compound; symmetry; functional; remark; result
tetragonal TlSb2O4Br; P4/mmm, No. 123; PBEsol; -; "193 nm refractive index 1.458; absorption index k at 193 nm 1.883; n_∞ (orientational average) 2.716"
Ge6SiO8; F-43m; PBEsol; -; "193 nm refractive index 1.788; absorption index k at 193 nm 1.212; n_∞ (orientational average) 2.165; signed birefringence (n_ε − n_ω) 0.000"
cubic MgHfIrAl; F-43m, No. 216; PBEsol; -; "193 nm refractive index 1.596; absorption index k at 193 nm 2.814; n_∞ (orientational average) 4.247; signed birefringence (n_ε − n_ω) 0.000"
BaHfIrAl; F-43m; HSE06; doubtful: two programs disagree under PBEsol; "193 nm refractive index 1.661; absorption index k at 193 nm 2.132"